First-principles data

compound & case & functional & remark & quadrupole coupling C_Q of ¹⁷O [MHz] & field-gradient asymmetry η \\
\hline
low-density amorphous InGaZnO4 (5.53 g/cm³) & O atom (bonded to 1 Ga and 3 Zn; 3.78 Å from the defect) at an O vacancy holding two H (charge +2; as one H on metal and a hydroxyl; the missing O was bonded to 1 In and 2 Ga; nearest metals Ga at 1.7 Å, In at 2.2 Å, Ga at 2.5 Å, Zn at 3.0 Å and Ga at 3.5 Å) & DFT-r2SCAN & such values missed their lab check; a learned potential made the glass & -1.90 & 0.53 \\